Calculated properties

At the r2SCAN+U level, Ti5O9 (P-1) shows a separation of the two highest valence bands in the VBM spin channel of 0.08 eV.
According to r2SCAN+rVV10, PdTe2 (palladium telluride) (Pnnm) has a minimum palladium–tellurium bond distance d_min of 2.74 Å.
At the r2SCAN+U shifted to the HSE06 gap level, TlNiP3O9 (R3) shows a refractive index for 589 nm light polarised normal to the c axis of 1.65 and a refractive index nc at 589 nm of 1.64.
At the r2SCAN meta-GGA level, CaCo2B2N (I4/mmm) shows a resistivity–mean free path product along the worst axis of 47.0 ×10⁻¹⁶ Ω m².
According to r2SCAN meta-GGA, CaPt5P2 (Immm) has an E_form of -0.7 eV atom⁻¹.
According to r2SCAN+rVV10, C28H32N6 (P-1) has an E_form of 0.0 eV atom⁻¹.
At the r2SCAN meta-GGA level, Sc8SiAs3Te4 (R-3m) shows a reflectivity at 450 nm of 35 %, a reflectivity at 550 nm of 35 %, a reflectivity at 633 nm of 38 % and a reflectivity at 650 nm of 38 %.
According to r2SCAN meta-GGA, Pd6Cu5Si (palladium copper silicide) (Cmmm) has a CIELAB lightness of 82, a redness (a*) of 1, a CIELAB yellow-blue coordinate b* of 8 and a chroma C* of 8.